With r²SCAN, we obtain for the (112̄0) surface of CoNiCu₃ in R3m (6.2 Å thick) a magnetic moment of 0.51 μB/atom.
With r2SCAN+SOC, we obtain for a neutral Au antisite on the Pd site (site 1 of 6) in Pd₁₅AuIn₄ in P4/mmm (40-atom supercell, referenced to the pure elements) (remark: doubtful: it includes the strain energy of another functional's geometry) a formation energy of -0.17 eV.
Calculations on ordered Zr₆Al₀.₅Ga₀.₅O in R3̄ with BEEF-vdW yield a calculated band gap of 0.00 eV.
With HSE, we obtain for Nb on the Zr site (13-fold site) in Zr₃AgZn₂ in P4/mmm (1/12 substitution) (remark: doubtful: it relaxed to a cell whose proportions differ from the given one's by over 8%) a density of states within about 0.4 eV of the Fermi level of 0.588 states/eV per atom.